| Formula | Space group | Theory | Result |
|---|---|---|---|
| rhombohedral BaPt$_2$Ga | R$\bar{3}$m | r²SCAN | lightness in the CIE L*a*b* color space 76; CIELAB a* (+ red, − green) -2; b* value 8; C* 8 |
| orthorhombic BaMgAgAl$_2$ | Imm2 | r²SCAN | elastic constant C$_{11}$ 95.7 GPa; elastic constant C$_{12}$ 14.8 GPa; elastic constant C$_{13}$ 38.0 GPa; elastic constant C$_{22}$ 93.7 GPa; elastic constant C$_{23}$ 33.3 GPa; elastic constant C$_{33}$ 70.7 GPa |
| HgScC$_2$O$_6$ | P$\bar{1}$ | r²SCAN | hydrostatic bulk modulus 68.2 GPa |
| monoclinic KPuBr$_5$ | C2/c | r2SCAN+rVV10 shifted to the HSE06 gap | n(589 nm) at 23° from c 1.98; refractive index at 589 nm for light polarized along b 2.37; real part of the refractive index at 589 nm with the electric field 46° off the a axis 2.68 |